First-principles data

Within r²SCAN shifted to the HSE06 gap, K3CuO3 (P-1) is found to have an index of refraction at 589 nm along a principal axis tilted 41° from a of 1.68, a principal refractive index at 589 nm (axis nearly normal to the ab plane) of 2.05 and a principal refractive index at 589 nm (41° from b) of 2.47.

Within r²SCAN+rVV10 shifted to the HSE06 gap, Rb2ScPuSe4 (P2/m) is found to have a principal refractive index at 589 nm (axis nearly normal to the ab plane) of 2.34, a RI at 589 nm (along b) of 2.73 and an index of refraction at 589 nm along a principal axis tilted 6° from a of 2.88.

Within r²SCAN+U shifted to the HSE06 gap, V4OF11 (No. 1) is found to have an index of refraction at 589 nm along a principal axis tilted 46° from a of 1.70, a 589 nm refractive index for polarization 41° off the c-axis of 1.86 and a principal refractive index at 589 nm (4° from b) of 1.92.

Cs2CdP2O7 (No. 62) was studied in r²SCAN shifted to the HSE06 gap, where its refractive index along the a axis at 589 nm equals 1.59, its RI at 589 nm (along b) equals 1.60 and its index of refraction along c at a wavelength of 589 nm equals 1.60.

Within r²SCAN shifted to the HSE06 gap, LiThNSe (No. 166) is found to have a real part of the refractive index at 589 nm with the electric field perpendicular to c of 2.54 and an index of refraction along c at a wavelength of 589 nm of 2.57.

Within r²SCAN+U shifted to the HSE06 gap, BeFe2PaO6 (P1) is found to have an index of refraction at 589 nm along a principal axis tilted 30° from a of 2.23, a 589 nm refractive index for polarization 54° off the c-axis of 2.38 and a principal refractive index at 589 nm (29° from b) of 2.66.

C13H9ClF5N (No. 7) was studied in r²SCAN+rVV10 shifted to the HSE06 gap, where its RI at 589 nm (along b) equals 1.63, its 589 nm refractive index for polarization 21° off the c-axis equals 1.66 and its index of refraction at 589 nm along a principal axis tilted 33° from a equals 1.81.

Within r²SCAN shifted to the HSE06 gap, CuFeS2 (No. 122) is found to have a real part of the refractive index at 589 nm with the electric field perpendicular to c of 5.00 and an index of refraction along c at a wavelength of 589 nm of 5.10.

Within r²SCAN shifted to the HSE06 gap, Ba2LaTaO6 (P21/c) is found to have a RI at 589 nm (along b) of 2.05, a 589 nm refractive index for polarization 21° off the c-axis of 2.05 and an index of refraction at 589 nm along a principal axis tilted 14° from a of 2.07.

CsSm(SeO3)2 (No. 15) was studied in r²SCAN shifted to the HSE06 gap, where its 589 nm refractive index for polarization 30° off the c-axis equals 1.78, its index of refraction at 589 nm along a principal axis tilted 49° from a equals 1.87 and its RI at 589 nm (along b) equals 1.89.

Within r²SCAN shifted to the HSE06 gap, Cs2HoTmO4 (No. 164) is found to have a real part of the refractive index at 589 nm with the electric field perpendicular to c of 1.97 and an index of refraction along c at a wavelength of 589 nm of 1.93.

Within r²SCAN shifted to the HSE06 gap, CaMgS2 (No. 63) is found to have a refractive index along the a axis at 589 nm of 2.16, a RI at 589 nm (along b) of 2.18 and an index of refraction along c at a wavelength of 589 nm of 2.22.